orthorhombic sodium lithium yttrium telluride (NaLiY<sub>2</sub>Te<sub>4</sub>) (Imma, orthorhombic) / r2SCAN / formation energy -1.55 eV per atom